compound  case  functional  remark  result
an isolated pair of neutral He and As atoms  lowest electronic state found, relative to the separate atoms  scalar-relativistic LDA  not checked against measurements  interaction potential at an internuclear distance of 0.3 Å 553.0 eV; interaction potential at an internuclear distance of 0.35 Å 383.4 eV; interaction potential at an internuclear distance of 0.4 Å 277.7 eV; interaction potential at an internuclear distance of 0.45 Å 207.5 eV; interaction potential at an internuclear distance of 0.5 Å 157.9 eV; interaction potential at an internuclear distance of 0.6 Å 93.16 eV
isolated neutral S–Lu atom pair  most stable electronic state found, E = 0 for the dissociated atoms  scalar-relativistic Hartree-Fock  not checked against measurements  interaction potential at an internuclear distance of 0.6 Å 859.5 eV; interaction potential at an internuclear distance of 0.7 Å 505.1 eV; interaction potential at an internuclear distance of 0.8 Å 314.5 eV; interaction potential at an internuclear distance of 0.9 Å 198.8 eV; interaction potential at an internuclear distance of 1 Å 126.3 eV; interaction potential at an internuclear distance of 1.1 Å 81.60 eV